Calculated properties

mono-H-terminated Si(100)-(2×1) (one H bonded to each dimer atom), etch step (*Si)Si(OH)3 + H2O(g) + NH3(g) → *SiH + NH3(g) + Si(OH)4(g) (H2O breaking the last Si-Si back bond, with NH3 as the proton's relay; once the site has reacted with 2 H2O), cell area 1.18 nm² | r²SCAN+rVV10 (remark: this method missed its lab check on barriers) | activation barrier relative to the adsorbed state 0.53 eV | transition-state energy vs. reactants at infinite separation -0.47 eV | reverse reaction barrier with the products still adsorbed 1.29 eV | overall barrier including desorption (largest rise from any state to a later one) 0.66 eV
amorphous Si₃N₄ surface with 4.3 NH₂ nm⁻² and 4.3 NH nm⁻², reaction N-H* + BuCCH → N-(BuCCH·H)* (BuCCH = 1-hexyne), supercell area of 1.16 nm² | ωB97M-V//r²SCAN+rVV10 (remark: r2SCAN+rVV10 missed its lab check on barriers; its edge-sharing tetrahedra may be unusually reactive; one patch of a glass that a learned potential made; the slab has a lower form) | activation energy from the adsorbed state 1.94 eV | ETS − E(separated reactants) 1.11 eV
H-covered 4H-SiC(000-1), reaction SiCl2(g) + H* → SiHCl2* (insertion in a surface bond) at a surface C atom, 0.98 nm² cell | r²SCAN+rVV10 (remark: not checked against measurements) | activation barrier relative to the adsorbed state 1.69 eV | saddle-point energy relative to the separated reactants 1.34 eV | reverse barrier 3.41 eV | energetic span of the reaction path (largest rise from any state to a later one) 1.69 eV
α-cristobalite SiO2(101) with 4.9 F per nm², etch step (*O)3SiF + COF2(g) → (*O)2SiF2 + *OCOF (COF2 breaking the Si-O back bond), 1.63 nm² cell | rev-vdW-DF2//r²SCAN+rVV10 (remark: r2SCAN+rVV10 missed its lab check on barriers) | activation barrier relative to the adsorbed reactants 1.79 eV | relative TS energy (separated reactants = 0) 1.55 eV | reverse barrier 1.21 eV | overall Ea (max. rise from any state to a later state) 1.79 eV
amorphous HfO₂ with a surface OH concentration of 6.7 per nm², reaction O-H* + MoO2Cl2 → O-MoO2Cl* + HCl (first ligand exchange), surface supercell of 1.19 nm² | ωB97M-V//r²SCAN+rVV10 (remark: r2SCAN+rVV10 missed its lab check on barriers; one patch of a glass that a learned potential made; the saddle may be that of another motion) | activation barrier relative to the adsorbed state 1.03 eV | saddle-point energy relative to the separated reactants -0.83 eV
unmodified α-Al₂O₃(0001) surface, etch step CF4(g) → CF2 (on 1 O) + 2 F (each on 1 Al) (CF4 breaking its C-F bond), cell area 1.37 nm² | rev-vdW-DF2//r²SCAN+rVV10 (remark: not checked against measurements) | activation barrier relative to the adsorbed state 1.61 eV | transition-state energy vs. reactants at infinite separation 1.30 eV | reverse barrier 3.73 eV | effective barrier, defined as the largest rise from any state to a later state 1.61 eV
hydrogen-passivated (2×1) reconstruction of the silicon (001) surface, outside the reaction site, reaction Cl* + H* → HCl(g) (recombinative desorption) at the two atoms of one dimer (Si-Cl and Ge-H), surface supercell of 2.36 nm² | r²SCAN+rVV10 (remark: this method missed its lab check on barriers; no saddle was found) | ΔE‡ 2.70 eV
TiN(111), with a full layer of O in the places of the next N, and H on one O in three, reaction O-H* + MoOCl4 → O-MoOCl3* + HCl, 0.93 nm² cell | rev-vdW-DF2//r²SCAN+rVV10 (remark: r2SCAN+rVV10 missed its lab check on barriers; a lower path may exist; includes a rearrangement of the surface) | activation energy from the adsorbed state 0.59 eV